Compound; Space group; Case; Method; Remark; Result
OBO* → BO* + O* on Ru(0001); -; -; RPBE//rev-vdW-DF2; not checked against measurements; reaction energy at infinite separation of the adsorbed species 0.20 eV
reaction Mo(N(CH3)2)2(NH2)* → Mo(N(CH3)2)2(NH)* + H* on Mo/N-terminated β-Mo2N(001); -; -; rev-vdW-DF2; this method puts whole depositions too far uphill; reaction energy at infinite separation of the adsorbed species -0.22 eV
amorphous indium gallium zinc oxide with an atomic ratio of In:Ga:Zn = 1:3:6; -; O atom (bonded to 1 Ga and 3 Zn at 1.90 to 2.27 Å), undefected host, quenched structure no. 1; r²SCAN with semicore states; "such values missed their lab check; a learned potential made the glass"; ¹⁷O quadrupolar coupling constant C_Q 2.37 MHz
3C-SiC; -; N interstitial defect, 3C polytype, charge 0, spin 1/2, about C2v symmetry, nucleus: Si with 4 C at 1.88 to 1.89 Å, 3.1 Å from the atom with the most spin, mean of 2 alike; DD-PBE0 on HSE06 geometries; the isotropic part lacks core polarization; "²⁹Si isotropic hyperfine coupling constant -5.79 MHz; b(²⁹Si) (A∥ = a + 2b) -0.56 MHz"
gaseous MoCp2(OMe)2; -; name: bis(cyclopentadienyl)dimethoxomolybdenum; PBE0-D3(BJ)//ωB97X-D3(BJ); not checked against measurements; "vertical ionization energy 6.17 eV; AIE 5.82 eV"
amorphous NiSi2; -; melt-quenched; PBEsol; a learned potential made the glass; "electronic DOS N(ε_F) per atom 0.34 states/(eV atom); energy above the Fm-3m crystal 0.243 eV/atom"
non-crystalline In-Ga oxide of metal composition In:Ga = 1:1; -; O atom (bonded to 1 In and 2 Ga at 1.87 to 2.20 Å), undefected host, quenched structure no. 4; HSE06 on r²SCAN geometries; "such values missed their lab check; a learned potential made the glass"; ¹⁷O quadrupolar coupling constant C_Q 3.77 MHz
Si-terminated bare CoSi2(111) surface (outermost trilayer Si-Co-Si); -; "surface Si atom (bonded to 3 Co and 2 Si, and to O of the adsorbate; level with the adsorbate-free surface's top heavy atom; one of 2 alike) beside intact adsorbed Si(OEt)4, adsorbate coverage of 0.91 per nm²"; r²SCAN on r²SCAN+rVV10 geometries; -; "initial-state Bader charge of Si (no core hole) 1.06 e; Bader atomic charge q(Si) in the core-hole final state, hole charge counted 0.19 e"
Mo (110), bare; -; "reaction MoO2Cl2 → MoO2Cl* + Cl* at a full inhibitor layer of acetylacetone (enol) (bound by Hacac → C5H7O2* + ½ H2; 3.3 per nm²), A = 1.54 nm² per cell"; r²SCAN+rVV10; not checked against measurements; final-state energy with products adsorbed, relative to reactants at infinite separation 0.32 eV
isolated neutral Kr–Cs atom pair; -; state: lowest found, energy reference: free atoms; scalar-relativistic ωB97M-V; not checked against measurements; "interatomic potential at 0.7 Å 989.5 eV; interatomic potential at 0.8 Å 606.0 eV; interatomic potential at 0.9 Å 390.0 eV; interatomic potential at 1 Å 263.5 eV; interatomic potential at 1.1 Å 184.2 eV; interatomic potential at 1.2 Å 131.1 eV"
an O vacancy with added NH near the interface of HfO2/SiO2 on Si0.75Ge0.25(001) strained to Si; -; 0.1 Å into the amorphous SiO2 from interface 1, the upper (001) face of Si0.75Ge0.25 against SiO2; HSE06; one site in one model; total spin moment in charge state 0 0.00 μB
gas-phase dissociative ionization e⁻ + ZnMe(Me-amd) → Zn(Me-amd) + CH3⁺ + 2 e⁻; -; Me-amd: N,N'-dimethylacetamidinato; B2GP-PLYP-D3(BJ)//ωB97X-D3(BJ); not checked against measurements; thermochemical threshold at 0 K 12.86 eV
the gas-phase reaction AsH2(NEtMe) → AsH2(NHMe) + C2H4; -; -; transition-state theory on ωB97M-V//PBE0-D3(BJ); not checked against measurements; "log10 of the high-pressure-limit rate constant in s⁻¹ at 200 °C -17.2; log10 of the high-pressure-limit rate constant in s⁻¹ at 300 °C -11.8; log10 of the high-pressure-limit rate constant in s⁻¹ at 400 °C -8.0"
Cu at the fcc Rh Σ5 (310)[001] symmetric tilt GB; -; area per solute atom of 0.91 nm²; PBEsol; the same calculation in r2SCAN missed its lab check; segregation energy at the preferred site with respect to the substitutional position in bulk Rh (negative = exothermic) -0.21 eV
addition reaction RuOF4 + CH3OH → Ru(CH3O)(OH)F4 in the gas phase; -; -; transition-state theory with Eckart tunneling on ωB97M-V//ωB97X-D3(BJ); "not checked against measurements; spin-contaminated; needs a change of spin, so may be far slower; may be far slower at low pressure"; "common logarithm of the high-pressure-limit reaction probability per collision at 100 °C on the triplet potential energy surface -16.5; common logarithm of the high-pressure-limit reaction probability per collision at 200 °C on the triplet potential energy surface -13.9; common logarithm of the high-pressure-limit reaction probability per collision at 300 °C on the triplet potential energy surface -12.2; common logarithm of the high-pressure-limit reaction probability per collision at 400 °C on the triplet potential energy surface -10.9"
gaseous AlH2(SMe); -; name: dihydrido(methanethiolato)aluminium; binary-encounter-Bethe (BEB) theory on Hartree-Fock orbitals with an ωB97M-V threshold; not checked against measurements; "σ_max (total electron-impact ionization) 10.5 Å²; energy of the electron-impact ionisation cross-section maximum 62 eV"
SO2 adsorbed on hydroxylated m-HfO2(-111), 2.3 terminal + 2.3 bridging OH nm⁻²; -; molecular adsorption, coverage 0.76 nm⁻²; r²SCAN+rVV10; -; "E_def,surf 1.18 eV; E(adsorbate in adsorbed geometry) − E(relaxed free adsorbate) 0.34 eV; interaction term of the adsorption energy, with adsorbate and surface in their deformed geometries -3.24 eV; E_ads,nl (nonlocal dispersion part of the adsorption energy) -0.31 eV; change in vibrational zero-point energy (ZPE) due to adsorption 0.08 eV; highest harmonic wavenumber of the adsorbate 1035 cm^-1"
Nb; Im-3m; Au on Nb's site; PBEsol; this method missed its lab check; trace of the relaxation volume tensor -1.7 Å3
isolated neutral Ca–Se atom pair; -; collision: head-on, energy: CM frame, electronic state: lowest found; scalar-relativistic Hartree-Fock; not checked against measurements; "minimum interatomic separation R_min in a collision at 1 eV 2.034 Å; minimum interatomic separation R_min in a collision at 3 eV 1.913 Å; minimum interatomic separation R_min in a collision at 10 eV 1.675 Å; minimum interatomic separation R_min in a collision at 30 eV 1.373 Å; minimum interatomic separation R_min in a collision at 100 eV 1.056 Å; minimum interatomic separation R_min in a collision at 300 eV 0.784 Å"
adsorbate-free C54-TiSi2(001) with respect to amorphous SiO2 with 4.1 surface OH groups/nm²; -; initial uptake of Hf(NO3)4 with no inhibitor, 10 Pa precursor partial pressure; transition-state theory on r²SCAN+rVV10 (no better than guessing on published processes); "this method missed its lab check on sticking probabilities; first steps on ideal surfaces, not a film's selectivity; one patch of a glass that a learned potential made; the slab has a lower form; this approach missed its lab check on selectivity; uptake on TiSi2(001) may be too high"; "log₁₀(r(TiSi2(001))/r(SiO2)), T = 250 °C 2.6; log₁₀(r(TiSi2(001))/r(SiO2)), T = 350 °C 3.2"
bare W(110); -; O atom (bonded to C, and to 3 W of the surface) of intact adsorbed acetone, coverage 0.88 per nm²; PBEsol ΔSCF on r²SCAN+rVV10 geometries; its lab check passed, but had no case like this; oxygen 1s electron binding energy below the Fermi level after calibration against a single experimental peak 532.07 eV
the reaction Ir(EtCp)(cod)(g) + 15/2 N2H4(g) → Ir(s) + 15 HCN(g) + 18 H2(g); -; cod: 1,5-cyclooctadiene; optB88-vdW//rev-vdW-DF2; this method missed its lab check, putting depositions too far uphill; "reaction energy (electronic) 16.96 eV; Δ_rG at 200 °C, p_i = 1 bar for every gas -4.66 eV; Δ_rG at 300 °C, p_i = 1 bar for every gas -8.14 eV; Δ_rG at 400 °C, p_i = 1 bar for every gas -11.67 eV"
C; Fd-3m; in shear on (111) along [1-10], other stresses relaxed; r2SCAN; -; minimum acoustic wave modulus ρv_min² (28% shear strain) 75.0 GPa
rock-salt phase of Al0.67Sc0.33N containing 2.08 at.% Mg (cation basis) and 2.08 at.% O (anion basis); -; fully relaxed, single Al31Sc16MgN47O SQS; r²SCAN+rVV10; -; "effective coordination of N atoms 5.8; average bond length l_av of N 2.095 Å; effective coordination of O atoms 5.0; average bond length l_av of O 2.098 Å"
the reaction HF* → F* + H* on Si-terminated tetragonal MoSi2(112) precovered with 14.5 F per nm²; -; 1.24 nm² cell; harmonic transition-state theory on RPBE//rev-vdW-DF2; "the surface itself rearranges; the layer has a lower arrangement that the search missed; the layer rearranges into a higher form than its reference, and a lower one may exist; may include a further rebuilding of the surface"; lg(k_rev/s⁻¹) at 300 °C, site-normalised, unit coverages -2.6
P-doped silica glass (PSG, atomic P/Si = 1/8, Si32P4O74 supercell); -; reaction P-O + HCl → P-Cl + H-O of one molecule with one P-O bond, local environment of one typical 1.56 Å bond: 4 O around the attacked P, 1 P and 1 Si around the departing O, with a 144° bond angle at the latter; PBE0-D3(BJ) on r²SCAN+rVV10 geometries; "barely checked against measurements; the glass is a bond-switching model; other bonds change too; probably about 0.2 eV too low, to judge by coupled cluster on molecules; the highest of 2 saddles; a higher saddle may lie on the way"; "reaction barrier measured from the free molecule and the empty glass 2.27 eV; reaction barrier measured from the molecule's most stable state beside the bond 2.72 eV"
isolated neutral H–Mo atom pair; -; state: lowest found, ratio: interaction energy / unscreened nuclear repulsion energy; scalar-relativistic r²SCAN; not checked against measurements; "screening function χ at an internuclear separation of 1.2 Å 0.00186; screening function χ at an internuclear separation of 1.3 Å -0.00123; screening function χ at an internuclear separation of 1.4 Å -0.00349"
pseudomorphic V on bare θ-TaN(0001), ending in Ta; -; 2 monolayers; r²SCAN+rVV10; the slab's magnetism may be an artefact; "work function Φ 3.67 eV; shortest distance between the first layer and substrate Ta atoms 2.68 Å; net Bader charge per atom of the first layer 0.20 e; absolute Hirshfeld spin moment per atom of the top layer 2.16 μB; top-layer ε_d relative to E_F 0.76 eV"
single hydrogen atom at an oxygen vacancy site in amorphous In-Ga-Zn oxide, cation ratio In:Ga:Zn = 1:4:1; -; H bound to a pair of Ga atoms at distances of 1.58 and 2.11 Å, q = +1, no O closer to H than the one at 2.52 Å; r2SCAN; "a learned potential made the glass; this method's wavenumbers just missed their lab check"; "ω_max of H (harmonic) 1798 cm^-1; Bader net charge on hydrogen -0.43 e"
LaF3 (0001) surface; -; reaction La(DME)* + 3 F* → La vacancy + LaF3(DME)(g) (DME = 1,2-dimethoxyethane) at a top La atom (originally bonded to 9 F), surface area of 1.33 nm² per cell; RPBE//r²SCAN+rVV10; not checked against measurements; ΔE_des of the etch product 1.96 eV
Ti2CN; I41/amd; V_N–H complex, H adjacent to 6 Ti; PBEsol on rescaled r²SCAN geometries; not checked against measurements; "E_b of interstitial H to the vacancy (no ZPE, E_b > 0 for attraction) 2.11 eV; H–vacancy binding energy (relative to interstitial H, positive for attraction, with r2SCAN ZPE correction) 2.27 eV"
low-density a-InGaZnO4 model with ρ = 4.75 g·cm⁻³; -; O atom (bonded to 1 In and 3 Zn at 2.00 to 2.20 Å), undefected host, quenched structure no. 3; LAK on r²SCAN geometries; "such values missed their lab check; a learned potential made the glass"; ¹⁷O quadrupolar coupling constant C_Q 4.22 MHz